Calculated properties

Q: What does r2SCAN+D4 give for TaSe₂ in C2/m, No. 12?
A: The density is 8.36 g/cm³, the energy above competing phases is 25 meV/atom and the states at Fermi level is 0.41 per eV per atom.
In the lab, TaSe2 (2H, P63/mmc) shows a density of 8.66 g/cm³.

Task: estimate the r2SCAN+D4 result for Sb₄Te in P3̄m1, No. 164.
Answer: density 6.52 g/cm³ and states at Fermi level 0.305 per eV per atom

Q: What does optB86b-vdW give for Bi2Te3 in P-31c?
A: The density is 7.29 g/cm³ and the energy above competing phases is 18 meV/atom.
Experiment gives Bi2Te3 (tellurobismuthite, R-3m) a density of 7.815 g/cm³.

Task: estimate the r2SCAN meta-GGA result for Cu₃GaAl₈O₁₅ in P1, No. 1.
Answer: density 4.56 g/cm³, energy above competing phases 51 meV/atom and cohesive energy 5.86 eV/atom

Task: estimate the r2SCAN meta-GGA result for Ba3Ir4Zn4 in I-43m.
Answer: density 9.71 g/cm³, cohesive energy 4.02 eV/atom and states at Fermi level 0.045 per eV per atom

Q: What does r2SCAN meta-GGA give for Lu₄Si₉O₃N₁₄ in Cm, No. 8?
A: The density is 5.37 g/cm³, the energy above competing phases is 102 meV/atom and the cohesive energy is 6.21 eV/atom.

Task: estimate the r2SCAN+rVV10 result for Mg₃GeTe in P4/nmm, No. 129.
Answer: density 3.54 g/cm³ and cohesive energy 2.97 eV/atom

Q: What does r2SCAN+rVV10 give for PbIn₂S₄ in Pnma, No. 62?
A: The density is 6.04 g/cm³, the energy above competing phases is -7 meV/atom and the cohesive energy is 3.73 eV/atom.
Measurements on PbIn2S4 (monoclinic) find a density of 5.23 g/cm³ (calculated from X-ray cell).

Q: What does HSEsol give for Au₅In₆Se₁₂I in Fmm2, No. 42?
A: The density is 6.56 g/cm³.

Task: estimate the r2SCAN+rVV10 result for Ba₁₂In₃O₄ in Im3̄, No. 204.
Answer: density 5.19 g/cm³, energy above competing phases 20 meV/atom, cohesive energy 3.84 eV/atom and states at Fermi level 0.55 per eV per atom

Task: estimate the r2SCAN+rVV10 result for Zn₃Al₂As₄ in P4̄2m, No. 111.
Answer: density 4.84 g/cm³, energy above competing phases 99 meV/atom, cohesive energy 3.04 eV/atom and states at Fermi level 0.06 per eV per atom

Q: What does r2SCAN meta-GGA give for TlBa4InTa2O12 in I41/a?
A: The density is 8.06 g/cm³, the energy above competing phases is 3 meV/atom and the cohesive energy is 5.93 eV/atom.